{"compound": "EuZnIn", "space_group": "P63/mmc", "method": "DFT (r2SCAN)", "volumetric mass density [g/cc]": 7.32, "ΔE vs. competing phases [meV atom⁻¹]": 20, "E_coh [eV per atom]": 2.48, "N(EF) [per eV per atom]": 0.76}